[HISS] Nb1 Rh2 Zn1 (P4/mmm, tetragonal): computed band gap = 0.0 eV
[DFT-LDA] SnTe2 (P-3m1): lowest optical phonon at the zone centre (negative if imaginary) = 110.5 cm⁻¹